{"formula": "Au", "case": "(110)-oriented slab, about 13 Å thick, with Pd for the outermost Au", "xc": "PBEsol", "WF [eV]": 4.7}
{"formula": "Sn3SSe3Te2", "case": "sheet", "xc": "PBEsol+D3(BJ)", "remark": "doubtful", "WF [eV]": 5.6}
{"formula": "trigonal TaNb2Ru9 (0001)", "sg": "P-3m1", "case": "13.3 Å film", "xc": "PW91", "WF [eV]": 4.4}
{"formula": "rhombohedral RuIr (11-20)", "sg": "R-3m", "case": "5.4 Å film", "xc": "PW91", "WF [eV]": 4.6}